- pristine anatase TiO2(001), etch step Cl2(g) → Cl (on 1 O and 1 Ti) + Cl (on 1 Ti), with the surface's Ti-O parted (Cl2 breaking its Cl-Cl bond), 1.28 nm² surface cell: ωB97M-V//r2SCAN+rVV10 (remark: not checked against measurements; the surface is metastable, as it has a lower form) reaction energy (from the separated reactants to the product) -1.10 eV